DFT results

Task: estimate the PBEsol result for rhombohedral ordered K$_{0.5}$Na$_{0.5}$SrBr$_3$ (space group R3).
Answer: static permittivity 6

Q: What does r2SCAN give for a neutral Ta vacancy defect in rhombohedral Ta$_2$V$_3$Ni (space group R$\bar{3}$m) (supercell of 24 atoms)?
A: The density of states within about 0.4 eV of the Fermi level is 1.051 states/eV per atom.

Q: What does MS1 give for a substitutional O impurity at the Cl site in cubic Rb$_2$AgCoCl$_6$ (space group Fm$\bar{3}$m) (on 1 of 24 sublattice sites) (remark: doubtful: the run may have ended in a false, metastable or unconverged electronic or spin state)?
A: The net spin moment of the cell is 9 μB and the largest spin moment on one atom is 2.300 μB.

Q: What does HSE06 give for trigonal Bi$_2$S$_3$ (space group P31c)?
A: The calculated band gap is 1.1 eV.
Experimentally, Bi2S3 (orthorhombic, Pnma) has a band gap of 1.26 eV (indirect).

Task: estimate the r2SCAN result for the (110) surface of tetragonal V$_8$Au (space group I4/mmm) (d$_{slab}$ = 6.3 Å).
Answer: work function 4.7 eV

Task: estimate the r2SCAN result for a neutral Pt vacancy defect in orthorhombic HfPtSi$_2$ (space group Pmn2$_1$) (supercell of 32 atoms).
Answer: mean outward shift of the defect site's first shell of neighbours -0.042 Å and largest shift of a host atom 0.151 Å

Task: estimate the HSE06 result for the (010) surface of monoclinic Cu$_2$HgGeS$_3$Se (space group Cm) (d$_{slab}$ = 3.9 Å).
Answer: calculated smallest direct gap 2.543 eV

Task: estimate the rSCAN result for a substitutional Br impurity at the Cl site in a sheet of ScOCl (on 1 of 8 sublattice sites).
Answer: electron affinity 3.9 eV